Computed values

r²SCAN+rVV10 predicts that a single adsorbed molybdenum atom on a pseudomorphic molybdenum double layer supported on Ta(110) (remark: not checked against measurements; the added element's arrangement is assumed) has a hopping diffusion barrier in the easiest direction of 0.594 eV.